DFT results

gaseous SiO, name: silicon monoxide by PBE0-D3(BJ)//ωB97X-D3(BJ) (remark: not checked against measurements; more diffuse functions might bind the anion more) → adiabatic electron affinity 0.25 eV, anion vertical detachment energy 0.30 eV
gaseous SiCp, name: (cyclopentadienyl)silicon by B2GP-PLYP-D3(BJ)//ωB97X-D3(BJ) (remark: not checked against measurements; a ground state's spin is unsure) → adiabatic electron affinity (the anion is rearranged) 0.59 eV, anion vertical detachment energy (the anion is rearranged) 1.44 eV
gaseous Cl2, name: chlorine by PBE0-D3(BJ)//ωB97X-D3(BJ) (remark: this method's mean absolute error is over its lab check's limit) → adiabatic electron affinity 2.54 eV
gaseous ZrFCl2, name: dichlorofluorozirconium by r²SCAN-D4//ωB97X-D3(BJ) (remark: not checked against measurements; a ground state's spin is unsure) → adiabatic electron affinity 1.05 eV, anion vertical detachment energy 1.12 eV